First-principles data

Compound; System; Method; Remark; Result
vacuum-separated ZrO2 (001) slab containing 6 cation layers and constructed from the monoclinic structure (space group P21/c); 27 Å² surface cell, 1 HCl added to each of the top and bottom faces; PBEsol on r2SCAN+rVV10 geometries; not checked against measurements; "surface energy σ (mean of both faces, relative to the crystal and free HCl at 0 K) 0.43 J m-2; ΔE vs. bulk m-phase (P21/c) and free HCl at 0 K 119.2 meV per cation; average adsorption energy E_ads per HCl molecule, referenced to the clean slab (negative if favourable) -1.877 eV"
freestanding Hf0.5Zr0.5O2 membrane with (001) faces and 4 cation layers, derived from the polar oIII polymorph (Pca2_1); polar c axis, layer-by-layer Hf/Zr ordering, coverage of 2 H2O on each face with 1 H⁺ relocated from the positive to the negative face, both per 26 Å²; r2SCAN+rVV10; not checked against measurements; "surface energy σ (mean of both faces, relative to the crystal and free H2O at 0 K) -0.19 J m-2; ΔE vs. bulk m-phase (P21/c) and free H2O at 0 K -40.5 meV per cation; ΔE_bulk of the parent phase relative to the m-phase (P21/c) 39.3 meV per cation"